First-principles data

Crystal & System & Theory & Remark & Quadrupole coupling C_Q of ¹¹⁵In [MHz] \\
\hline
amorphous InGaZnO4 & In atom (bonded to 6 O; 2.88 Å from the defect) at interstitial H (charge +1; as a hydroxyl; nearest metals In at 2.4 Å, In at 2.7 Å, Zn at 2.8 Å, Ga at 2.8 Å and In at 2.9 Å) & HSE06 on r2SCAN geometries & such values missed their lab check, which had only other elements; a learned potential made the glass; the sign means little, as η is near 1 & 213 \\